Task: estimate the r2SCAN+rVV10 result for CdInSbTe (#160).
Answer: lattice thermal conductivity along a at 300 K by the Boltzmann equation in r2SCAN 5.47 W/(m K), lattice thermal conductivity along b at 300 K by the Boltzmann equation in r2SCAN 5.47 W/(m K), lattice thermal conductivity along c at 300 K by the Boltzmann equation in r2SCAN 5.23 W/(m K), free path beyond which half of the heat is carried at 300 K by the Boltzmann equation in r2SCAN 102.9 nm, mean lattice thermal conductivity with one isotope of each element at 300 K by the Boltzmann equation in r2SCAN 5.44 W/(m K) and share of the heat-carrying phonons' scattering that is by four-phonon collisions at 300 K by the Boltzmann equation in r2SCAN 25.6 %

Q: What does r2SCAN+rVV10 give for ordered Hg0.2Cd0.8Te (#160)?
A: The lattice thermal conductivity along a at 300 K by the Boltzmann equation in r2SCAN is 1.46 W/(m K), the lattice thermal conductivity along b at 300 K by the Boltzmann equation in r2SCAN is 1.46 W/(m K), the lattice thermal conductivity along c at 300 K by the Boltzmann equation in r2SCAN is 0.99 W/(m K), the free path beyond which half of the heat is carried at 300 K by the Boltzmann equation in r2SCAN is 22.1 nm, the mean lattice thermal conductivity with one isotope of each element at 300 K by the Boltzmann equation in r2SCAN is 1.31 W/(m K) and the share of the heat-carrying phonons' scattering that is by four-phonon collisions at 300 K by the Boltzmann equation in r2SCAN is 39.0 %.

Task: estimate the r2SCAN+rVV10 result for RaCaMgAs2 (#36).
Answer: lattice thermal conductivity along a at 300 K by the Boltzmann equation in r2SCAN 2.27 W/(m K), lattice thermal conductivity along b at 300 K by the Boltzmann equation in r2SCAN 1.56 W/(m K), lattice thermal conductivity along c at 300 K by the Boltzmann equation in r2SCAN 1.79 W/(m K), free path beyond which half of the heat is carried at 300 K by the Boltzmann equation in r2SCAN 41.9 nm, mean lattice thermal conductivity with one isotope of each element at 300 K by the Boltzmann equation in r2SCAN 1.89 W/(m K) and share of the heat-carrying phonons' scattering that is by four-phonon collisions at 300 K by the Boltzmann equation in r2SCAN 5.3 %

Task: estimate the DFT-r2SCAN result for B3 CaS.
Answer: lattice thermal conductivity along a at 300 K by the Boltzmann equation in r2SCAN 16.30 W/(m K), lattice thermal conductivity along b at 300 K by the Boltzmann equation in r2SCAN 16.30 W/(m K), lattice thermal conductivity along c at 300 K by the Boltzmann equation in r2SCAN 16.30 W/(m K), free path beyond which half of the heat is carried at 300 K by the Boltzmann equation in r2SCAN 29.1 nm, mean lattice thermal conductivity with one isotope of each element at 300 K by the Boltzmann equation in r2SCAN 16.51 W/(m K) and share of the heat-carrying phonons' scattering that is by four-phonon collisions at 300 K by the Boltzmann equation in r2SCAN 9.7 %